First-principles data

compound; method; remark; log10 of an upper bound on the high-pressure rate constant in s⁻¹ (200 °C); log10 of an upper bound on the high-pressure rate constant in s⁻¹ (300 °C); log10 of an upper bound on the high-pressure rate constant in s⁻¹ (400 °C)
gas-phase reaction Mg(iPr)2 → Mg(iPr) + iPr; a collision-limit estimate on ωB97M-V//PBE0-D3(BJ); not checked against measurements; -3.8; 0.3; 3.1